First-principles data

Formula & Symmetry & Case & Functional & Remark & Formation energy [eV] \\
\hline
TiCu6Al6 & C2/m, #12 & neutral point defect C(i), 26-atom supercell, referenced to the pure elements & SOGGA11 & doubtful: it includes the strain energy of another functional's geometry & 1.67 \\
PdAuAg6 & P-6m2 & neutral Au-on-Ag antisite (site 1 of 2), 24-atom cell, from the pure elements & PBEsol & - & -0.12 \\
Hf2ZrNbN4 & Pmm2, #25 & neutral point defect Nb(Zr), 32-atom supercell, referenced to the pure elements & PBEsol & - & 1.44 \\
Pt5AgZn6 & Cmmm & neutral Pt vacancy (site 3 of 3), 36-atom cell, from the pure elements & BEEF-vdW & doubtful: it includes the strain energy of another functional's geometry & 1.10 \\
Mg3Ag3Sn & P6_3/m, #176 & neutral point defect V(Sn), 28-atom supercell, referenced to the pure elements & HSE06 & doubtful: it includes the strain energy of another functional's geometry & 1.20 \\
PdAu14In & Amm2 & neutral Au vacancy (site 6 of 7), 32-atom cell, from the pure elements & LDA & doubtful: it includes the strain energy of another functional's geometry & 1.49 \\
Sc4CdZnO8 & F-43m & neutral O interstitial, 28-atom cell, from the pure elements & MACE-MPA-0 (machine-learned potential) & - & 1.25 \\
Y3WO7 & C222_1, #20 & neutral point defect V(O) (site 2 of 5), 44-atom supercell, referenced to the pure elements & HSE06 & doubtful: it includes the strain energy of another functional's geometry & 1.75 \\
MoRh4Pt4 & I4/mmm, #139 & neutral point defect V(Pt), 27-atom supercell, referenced to the pure elements & HSE06 & doubtful: it includes the strain energy of another functional's geometry & 1.77 \\
Zr4PtGa3 & Pmm2, #25 & neutral point defect Ga(i), 32-atom supercell, referenced to the pure elements & HSE06 & doubtful: it includes the strain energy of another functional's geometry & 1.42 \\
Ba2CoGe2O7 & P-421m & neutral Co-on-Ge antisite, 24-atom cell, from the pure elements & r2SCAN & - & 2.40 \\
V7Zn & R-3m & neutral V vacancy (next to 13 V and 1 Zn), 32-atom cell, Zn-rich & vdW-DF3-opt2 & doubtful: it includes the strain energy of another functional's geometry & 2.91 \\